DFT (LDA) gives Sb4TeSe5 (Cm) a computed bandgap energy of 0.24 eV. DFT (r2SCAN) gives a (100)-oriented surface of NbRhNi (Amm2, no. 38) (9.6 Å film) a surface energy γ of 2.49 J m⁻².